Compound & Symmetry & System & Functional & Remark & Surface energy [J/m²] \\
\hline
hexagonal BaRh3Ga2 (21-31) & No. 191 & - & r²SCAN & - & 1.4 \\
PbAs2O6 & P-31m & (0001) surface & r²SCAN & may be polar & 1.8 \\